Crystal	Symmetry	System	Theory	Remark	Result
PtNiGeSi	P21	(100) surface, 4.9 Å film	PBEsol	-	D(E) averaged from about 0.2 eV below to about 0.2 eV above E_F 0.356 states/eV per atom
trigonal PtSTe(11-20)	P3m1, no. 156	5.8 Å slab	PBE+rVV10L	doubtful	D(E) averaged from about 0.2 eV below to about 0.2 eV above E_F 0.285 states/eV per atom
orthorhombic AuIn4	Ccce, no. 68	-	r2SCAN	-	D(E) averaged from about 0.2 eV below to about 0.2 eV above E_F 0.376 states/eV per atom
tetragonal Mo2Ga5(100)	P4/mbm, no. 127	9.1 Å slab	LDA	-	D(E) averaged from about 0.2 eV below to about 0.2 eV above E_F 0.521 states/eV per atom
tetragonal Co2GaAl(110)	P4/mmm, no. 123	8.1 Å slab	PBE	-	D(E) averaged from about 0.2 eV below to about 0.2 eV above E_F 0.773 states/eV per atom
orthorhombic TiTaSi4(010)	Amm2, no. 38	7.1 Å slab	PBE	-	D(E) averaged from about 0.2 eV below to about 0.2 eV above E_F 0.461 states/eV per atom
trigonal AgIn(11-20)	P3m1, no. 156	9.8 Å slab	optB88-vdW	-	D(E) averaged from about 0.2 eV below to about 0.2 eV above E_F 0.323 states/eV per atom
C49 TiSi2(001)	-	10.6 Å slab	PBEsol	-	D(E) averaged from about 0.2 eV below to about 0.2 eV above E_F 0.319 states/eV per atom
tetragonal In2AsBi	P4mm, no. 99	freestanding sheet, 1L	rev-vdW-DF2	-	D(E) averaged from about 0.2 eV below to about 0.2 eV above E_F 0.310 states/eV per atom
L12 Au3Ni	-	-	PBE	doubtful	D(E) averaged from about 0.2 eV below to about 0.2 eV above E_F 0.600 states/eV per atom
rock salt HfN	-	-	PBE	-	D(E) averaged from about 0.2 eV below to about 0.2 eV above E_F 0.303 states/eV per atom; avg. Fermi velocity v_F 10.88 10⁵ m/s
tetragonal Cu2STe	P4mm, no. 99	freestanding sheet, 1L	PBE+D3	doubtful	D(E) averaged from about 0.2 eV below to about 0.2 eV above E_F 0.520 states/eV per atom
orthorhombic CrCS	Pmn2_1, no. 31	-	PBEsol	-	D(E) averaged from about 0.2 eV below to about 0.2 eV above E_F 0.634 states/eV per atom
tetragonal Ti2AuCu	P4mm, no. 99	-	PW91	-	D(E) averaged from about 0.2 eV below to about 0.2 eV above E_F 0.555 states/eV per atom; avg. Fermi velocity v_F 3.928 10⁵ m/s
TaSe2	P63/mmc	sheet, 2 layers	r2SCAN+rVV10	-	D(E) averaged from about 0.2 eV below to about 0.2 eV above E_F 0.769 states/eV per atom
fcc Au	-	-	PBE	-	D(E) averaged from about 0.2 eV below to about 0.2 eV above E_F 0.284 states/eV per atom; avg. Fermi velocity v_F 13.35 10⁵ m/s
tetragonal TiMoN(100)	I-4m2, no. 119	8.4 Å slab	optB88-vdW	-	D(E) averaged from about 0.2 eV below to about 0.2 eV above E_F 0.730 states/eV per atom
α-ZrSi	Pnma	(100) surface, 13.9 Å film	LDA	-	D(E) averaged from about 0.2 eV below to about 0.2 eV above E_F 0.542 states/eV per atom
monoclinic Ag(100)	C2/m, no. 12	5.9 Å slab	PBEsol	-	D(E) averaged from about 0.2 eV below to about 0.2 eV above E_F 0.398 states/eV per atom
In2GaTe4	P3m1	sheet, 2 layers	r2SCAN	-	D(E) averaged from about 0.2 eV below to about 0.2 eV above E_F 0.482 states/eV per atom
TiNbC2	R-3m	(11-20) surface, 6.2 Å film	r2SCAN	-	D(E) averaged from about 0.2 eV below to about 0.2 eV above E_F 0.566 states/eV per atom
monoclinic VPtNi(001)	C2/c, no. 15	6.4 Å slab	AM05	-	D(E) averaged from about 0.2 eV below to about 0.2 eV above E_F 0.923 states/eV per atom
full-Heusler TiAlRu2(110)	-	4.3 Å slab	PBE	-	D(E) averaged from about 0.2 eV below to about 0.2 eV above E_F 1.113 states/eV per atom
Pt2Mo-type MoNi2(001)	-	15.2 Å slab	PBEsol	-	D(E) averaged from about 0.2 eV below to about 0.2 eV above E_F 0.964 states/eV per atom
hexagonal TaNbP2(11-20)	P-6m2, no. 187	8.2 Å slab	PBE	doubtful	D(E) averaged from about 0.2 eV below to about 0.2 eV above E_F 0.457 states/eV per atom
monoclinic CoPtGeSi	P2_1, no. 4	-	optB86b-vdW	-	D(E) averaged from about 0.2 eV below to about 0.2 eV above E_F 0.545 states/eV per atom
orthorhombic Pd2SiGe(010)	Pmc2_1, no. 26	18.5 Å slab	PBEsol	-	D(E) averaged from about 0.2 eV below to about 0.2 eV above E_F 0.370 states/eV per atom
hexagonal Pd2Ge(10-10)	P-62m, no. 189	17.3 Å slab	PBEsol	-	D(E) averaged from about 0.2 eV below to about 0.2 eV above E_F 0.265 states/eV per atom
orthorhombic TaW2Si6(001)	Fmmm, no. 69	20.7 Å slab	optB86b-vdW	-	D(E) averaged from about 0.2 eV below to about 0.2 eV above E_F 0.386 states/eV per atom
monoclinic InAl6	C2/m, no. 12	-	PBE+D2	-	D(E) averaged from about 0.2 eV below to about 0.2 eV above E_F 0.396 states/eV per atom
trigonal CdSnSb2	P3m1, no. 156	-	LDA	-	D(E) averaged from about 0.2 eV below to about 0.2 eV above E_F 0.274 states/eV per atom; avg. Fermi velocity v_F 3.589 10⁵ m/s
tetragonal MoNi(110)	P4/mmm, no. 123	7.4 Å slab	rSCAN	-	D(E) averaged from about 0.2 eV below to about 0.2 eV above E_F 1.016 states/eV per atom